First-principles data

r2SCAN+D4+SOC run on orthorhombic BeSr₂P₂ (space group Cmc2₁), neutral Be self-interstitial, pure-element reservoirs, 30-atom supercell (remark: doubtful: it includes the strain energy of another functional's geometry) finished: ΔEf = 1.47 eV
r2SCAN meta-GGA run on MgPd4In3 (space group I4/mmm), neutral Mg vacancy, 32-atom cell, from the pure elements finished: ΔEf = 2.16 eV
HSE06 hybrid DFT run on Mg3Y3PdAuCu (space group P3), neutral Y vacancy, 27-atom cell, from the pure elements (remark: doubtful: it includes the strain energy of another functional's geometry) finished: ΔEf = 2.68 eV
r2SCAN meta-GGA run on tetragonal In₁₂AgMg₃ (space group P4/mmm), neutral In vacancy defect (site 3 of 5), pure-element reservoirs, 32-atom supercell finished: ΔEf = 0.39 eV
r2SCAN+D3(BJ) run on RhNi3Se8 (space group P-3m1), neutral Se-on-Ni antisite, 36-atom cell, from the pure elements finished: ΔEf = 1.82 eV
DFT (PBEsol) run on tetragonal SnZr₂Mg (space group I4/mmm), neutral antisite Mg on the Zr sublattice, pure-element reservoirs, 36-atom supercell finished: ΔEf = 0.49 eV
DFT (PBEsol) run on Pt8PdCu2 (space group P-1), neutral Pd-on-Cu antisite, 33-atom cell, from the pure elements finished: ΔEf = 0.23 eV
AM05 run on tetragonal AlCoIrTa (space group P4mm), neutral antisite Al on the Ta sublattice, pure-element reservoirs, 32-atom supercell (remark: doubtful: it includes the strain energy of another functional's geometry) finished: ΔEf = 0.16 eV
r2SCAN+D3(BJ)-ATM run on NaBiZr2O6 (space group C2/m), neutral Na interstitial, 30-atom cell, from the pure elements finished: ΔEf = -0.16 eV
PET-OMat-S (machine-learned potential) run on rhombohedral Ga₂AgAu₄La (space group R3̄m), neutral antisite Ga on the Ag sublattice, pure-element reservoirs, 32-atom supercell finished: ΔEf = -0.52 eV
PET-OMAD-S (machine-learned potential) run on Y2SiS (space group I41/amd), neutral S vacancy, 32-atom cell, from the pure elements finished: ΔEf = 4.79 eV
WC run on trigonal Pb₂K₂Ge₂O₇ (space group P3̄), neutral O vacancy defect (4-fold site), pure-element reservoirs, 26-atom supercell (remark: doubtful: it includes the strain energy of another functional's geometry) finished: ΔEf = 3.21 eV
DFT (PBEsol) run on hexagonal Ta₄B₃Sn (space group P6₃/mmc), neutral B vacancy defect (site 1 of 2), pure-element reservoirs, 48-atom supercell finished: ΔEf = 1.83 eV
r2SCAN meta-GGA run on trigonal NbTi₅C₂N₄ (space group P3m1), neutral N vacancy defect (site 4 of 4), pure-element reservoirs, 48-atom supercell (remark: doubtful: the cells may differ in a second way, such as a distortion that only some of them made, so their differences needn't come from the stated change) finished: ΔEf = 2.92 eV
r2SCAN+D4 run on trigonal AlGa₅In₂P₈ (space group P3m1), neutral Li interstitial, pure-element reservoirs, 48-atom supercell (remark: doubtful: it includes the strain energy of another functional's geometry) finished: ΔEf = 0.51 eV
DFT (PBEsol) run on Ir2PtNiAl4 (space group P4mm), neutral Al vacancy (next to 6 Al, 4 Ir and 4 Pt), 32-atom cell, from the pure elements finished: ΔEf = 2.13 eV